DFT results

DFT-r2SCAN run on CrAsP (C2/m) finished: elastic tensor component C12 = 5.2 GPa